{"formula": "WNb₃C₃", "sg": "R3m", "xc": "optB86b-vdW", "formation energy [eV per atom]": -0.48}
{"formula": "MoZr3Nb2N6", "sg": "P-6m2", "xc": "SCAN+rVV10", "formation energy [eV per atom]": -1.47}